rearranged bare monoclinic ZrO<sub>2</sub>(001) after replacement of 5.6 O/nm² with 2 Br each, reaction O(surface) + 2 HBr(g) → 2 Br(surface) + H2O(g), 1.07 nm² slab cell / HSE06//r²SCAN+rVV10 (remark: not checked against measurements; a rebuilt layer, which a real surface needn't reach) / average ΔE of reaction over the coverage range from zero to the present coverage: -0.97 eV / average ΔE of reaction over the coverage range from 2.8 per nm² to the present coverage: -0.39 eV
rutile TiO<sub>2</sub> with 5.2 substitutions per nm² (2 Br for one O) on its originally clean (110) facet, reaction O(surface) + 2 HBr(g) → 2 Br(surface) + H2O(g), 1.15 nm² slab cell / r²SCAN+rVV10 (remark: not checked against measurements; a rebuilt layer, which a real surface needn't reach; sensitive to the slab's thickness) / average ΔE of reaction over the coverage range from zero to the present coverage: -0.56 eV / average ΔE of reaction over the coverage range from 3.5 per nm² to the present coverage: 0.09 eV